According to HSE06 hybrid DFT, the P_Hf defect in m-hafnium(IV) oxide (total spin moment of 0 μB in the +1 charge state and 1 μB in the 0 charge state, with a metastable structure in the +1 charge state) (remark: one charge is never the lowest (negative U); the carrier changes its orbital on the way; one vibration describes it poorly; from an extrapolated curve; such barriers missed their lab check, and real ones can be far lower) has a classical activation energy for electron capture at charge +1, from the CC diagram of 0.20 eV and a Marcus-theory energy barrier to electron capture, initial charge +1 of 0.03 eV.